Crystal & System & Theory & Remark & Quadrupole coupling C_Q of ⁷¹Ga [MHz] & Field-gradient asymmetry η \\
\hline
amorphous InGaZnO4 & Ga atom (with a share of the trapped electrons; neighbours O at 1.88, 1.93 and 1.97 Å; nearest metal Ga at 3.12 Å; 1.76 Å from the defect) at an O vacancy (charge 0; the missing O was bonded to 1 In and 3 Ga; nearest metals Ga at 1.8 Å, Ga at 2.3 Å, Ga at 2.3 Å, In at 2.4 Å and Ga at 3.6 Å) & HSE06 on r2SCAN geometries & such values missed their lab check; a learned potential made the glass; it may ionize in a larger cell & 11.4 & 0.51 \\